[DFT (r2SCAN)] Mg2GaBi (P4/mmm): quadrupole coupling size (Ga) = 21.5 MHz, highest NQR line (Ga) = 10.7 MHz, field gradient Vzz (Bi) = -28.3 ×10²¹ V/m², field gradient's asymmetry (Bi) = 0.00, quadrupole coupling size (Bi) = 289 MHz, highest NQR line (Bi) = 48.1 MHz
[DFT (r2SCAN)] LaTi2Zn9 (R-3m): field gradient Vzz (La) = -1.52 ×10²¹ V/m², field gradient's asymmetry (La) = 0.00, quadrupole coupling size (La) = 7.59 MHz, highest NQR line (La) = 1.63 MHz, field gradient Vzz (Ti) = -0.17 ×10²¹ V/m², field gradient's asymmetry (Ti) = 0.00
[DFT (r2SCAN)] CaPd2B (P6222): resistivity times mean free path along worst axis = 20.6 ×10⁻¹⁶ Ω m²
[DFT (r2SCAN)] monoclinic GaNi2Ca2 (C2/c, monoclinic): elastic constant (C44) = 28.8 GPa, elastic constant (C55) = 40.5 GPa, elastic constant (C66) = 29.5 GPa, elastic constant (C15) = -10.4 GPa, elastic constant (C25) = 3.1 GPa, elastic constant (C35) = -8.7 GPa
[DFT (r2SCAN)] tetragonal Rh2HoGe2 (I4/mmm, tetragonal): reflectance (450 nm) = 44 %, reflectance (550 nm) = 51 %, reflectance (633 nm) = 53 %, reflectance (650 nm) = 54 %
[DFT (r2SCAN)] orthorhombic CoMoNb (Fddd, orthorhombic): quadrupole coupling size (Mo) = 2.83 MHz, highest NQR line (Mo) = 0.797 MHz, field gradient Vzz (Co) = -0.74 ×10²¹ V/m², field gradient's asymmetry (Co) = 0.43, quadrupole coupling size (Co) = 7.49 MHz, highest NQR line (Co) = 1.57 MHz
[DFT (r2SCAN)] HfIr3 (Pm-3m): unscreened plasma energy of free electrons = 6.05 eV, lowest plasmon = 10.33 eV, sunlight absorbed by an opaque piece = 41 %, daylight through a 10 nm film = 24 %, mean interband ε2 from 800 to 2500 nm = 33
[DFT (r2SCAN)] WMoCr2 (Fm-3m): colour CIELAB (L*) = 82, colour CIELAB (a*) = -2, colour CIELAB (b*) = 1, colour CIELAB (C*) = 3
[DFT (r2SCAN)] tetragonal In5PdIr4 (P4/mmm, tetragonal): bulk modulus = 182 GPa
[DFT (r2SCAN)] monoclinic IrK2Te3O12 (C2/m, monoclinic): hole mass (along c) = 1.2 m_e, hole mass (along b) = 9.1 m_e
[DFT (r2SCAN)] rhombohedral Zr3N2 (R-3m, rhombohedral): unscreened plasma energy of free electrons = 2.86 eV, least unscreened plasma energy over polarisations = 2.53 eV, lowest plasmon = 15.45 eV, plasmonic quality −ε1/ε2 at 633 nm = 0.25, sunlight absorbed by an opaque piece = 43 %, daylight through a 10 nm film = 33 %
[DFT (r2SCAN)] rhombohedral PdLaO3 (R-3c, rhombohedral): interband ε2 (0.5 eV) = 7.4, interband ε2 (0.75 eV) = 5.6, interband ε2 (1 eV) = 4.2, interband ε2 (1.25 eV) = 4.5, interband ε2 (1.5 eV) = 7.7, interband ε2 (2 eV) = 7.6
[DFT (r2SCAN)] CeIrSi3 (I4mm): calculated band gap with spin-orbit coupling = 0.00 eV; vs expt.: band gap = 0 eV (a metal, no gap)
[DFT (r2SCAN)] monoclinic SnAg4Pd (C2/m, monoclinic): states at the Fermi level = 0.32 per eV per atom
[DFT (r2SCAN)] tetragonal Zn4Rh2Ni (I4/mmm, tetragonal): states at the Fermi level = 0.17 per eV per atom
[DFT (r2SCAN)] orthorhombic AuPt5Mg2 (Pbam, orthorhombic): formation energy = -0.58 eV/atom
[r2SCAN+rVV10] rhombohedral SnIn4BiSe8 (R3m, rhombohedral): formation energy = -0.51 eV/atom
[r2SCAN+U] Cs2TlCeF6 (Fm-3m): formation energy = -3.29 eV/atom
[DFT (r2SCAN)] orthorhombic ZnCa2Sr5 (Pbam, orthorhombic): density = 2.61 g/cm³
[r2SCAN shifted to the HSE06 gap] trigonal Zn2CaP2 (P-3m1, trigonal): refractive index at long wavelengths = 3.02, electronic permittivity = 9.12, refractive index at 589 nm = 3.38, birefringence at long wavelengths = 0.002, birefringence at 589 nm = 0.015, onset of direct absorption at 1 per μm = 2.62 eV
[r2SCAN+U] monoclinic NpZnPb2O6 (P2_1/c, monoclinic): electrons per atom (filled shells, Np 6d) = 1.7, band centre from the valence band top (filled shells, Np 6d) = -4.31 eV, electrons per atom (filled shells, Np 5f) = 3.6, band centre from the valence band top (filled shells, Np 5f) = -1.83 eV, electrons per atom (filled shells, O 2p) = 4.8, band centre from the valence band top (filled shells, O 2p) = -2.60 eV
[DFT (r2SCAN)] orthorhombic HfLa2O5 (Cmcm, orthorhombic): field gradient Vzz (La) = -14.5 ×10²¹ V/m², field gradient's asymmetry (La) = 0.95, quadrupole coupling size (La) = 72.2 MHz, highest NQR line (La) = 13.9 MHz, field gradient Vzz (Hf) = 19.4 ×10²¹ V/m², field gradient's asymmetry (Hf) = 0.94
[DFT (r2SCAN)] Sc5Ni4Si6 (Immm): elastic constant (C44) = 87.0 GPa, elastic constant (C55) = 81.9 GPa, elastic constant (C66) = 96.1 GPa
[DFT (r2SCAN)] monoclinic AlCoLa3 (C2/m, monoclinic): electrons per atom (filled shells, La 5d) = 2.3, band centre from the Fermi level (filled shells, La 5d) = -1.53 eV, electrons per atom (filled shells, La 4f) = 0.2, band centre from the Fermi level (filled shells, La 4f) = -1.23 eV, electrons per atom (filled shells, Co 3d) = 7.9, band centre from the Fermi level (filled shells, Co 3d) = -1.73 eV